Simulation summary

| Crystal | Symmetry | System | experiment | Functional | Result |
|---|---|---|---|---|---|
| AlHf$_3$N$_5$ | C2/m | - | - | DFT (r2SCAN) | density 9.77 g/cm³; energy above competing phases 39 meV/atom; cohesive energy 6.96 eV/atom |
| SrVO$_3$F | P$\bar{6}$2c | - | - | r²SCAN+rVV10 | density 4.05 g/cm³; energy above competing phases 13 meV/atom; cohesive energy 5.93 eV/atom |
| RbNaLiMn$_3$P$_3$ | P4mm | - | - | r²SCAN+rVV10 | density 3.52 g/cm³; energy above competing phases 5 meV/atom; cohesive energy 3.44 eV/atom |
| CaAlC2 | P21/m | - | - | r²SCAN+rVV10 | density 2.76 g/cm³; energy above competing phases 97 meV/atom; cohesive energy 5.57 eV/atom |
| Au2Ga2SiO4 | P-3m1 | - | - | DFT (r2SCAN) | density 9.01 g/cm³; energy above competing phases 329 meV/atom; cohesive energy 4.66 eV/atom; states at Fermi level 0.10 per eV per atom |
| InW$_4$O$_{12}$ | Im$\bar{3}$m | no spin | - | DFT (r2SCAN) | density 7.65 g/cm³; cohesive energy 6.15 eV/atom; states at Fermi level 0.218 per eV per atom |
| FePdTeO$_6$ | P312 | - | - | r²SCAN+U | density 6.27 g/cm³; energy above competing phases 66 meV/atom |
| NbMoMn3P5 | P63mc | - | - | r²SCAN+rVV10 | density 5.96 g/cm³; energy above competing phases 22 meV/atom; cohesive energy 4.80 eV/atom; states at Fermi level 0.49 per eV per atom |
| ZnGa$_2$ZrN$_4$ | P3m1 | no spin | - | DFT (r2SCAN) | density 6.34 g/cm³; cohesive energy 4.83 eV/atom |
| HfRu$_2$Te$_6$ | Pnnm | - | - | r²SCAN+rVV10 | density 8.25 g/cm³; energy above competing phases 242 meV/atom; cohesive energy 4.26 eV/atom; states at Fermi level 0.51 per eV per atom |
| indium antimonide | C2/m | - | InSb (F-43m): density 5.775 g/cm³ (298 K); InSb (zincblende, F-43m): cohesive energy 2.8 eV per atom | r²SCAN+rVV10 | density 5.55 g/cm³; energy above competing phases 171 meV/atom; cohesive energy 2.75 eV/atom; states at Fermi level 0.03 per eV per atom |
| CuSi3 | R-3m | - | - | DFT (r2SCAN) | density 3.48 g/cm³; energy above competing phases 78 meV/atom; cohesive energy 4.42 eV/atom; states at Fermi level 0.08 per eV per atom |